Simulation summary

Compound; Symmetry; Functional; Result; experimental value
cubic indium monoiodide; Fm3̄m, no. 225; DFT (r2SCAN); "volumetric mass density 4.73 g cm⁻³; formation energy ΔEcp relative to the most competing phases 37 meV atom⁻¹; cohesive energy per atom 2.33 eV/atom"; InI (Cmcm): density 5.32 g/cm³, cohesive energy 2.35 eV per atom
rhombohedral CuMo₆S₈; R3̄, no. 148; DFT (r2SCAN); "volumetric mass density 5.52 g cm⁻³; formation energy ΔEcp relative to the most competing phases 41 meV atom⁻¹; cohesive energy per atom 4.83 eV/atom; density of states at the Fermi level 0.56 per eV per atom"; -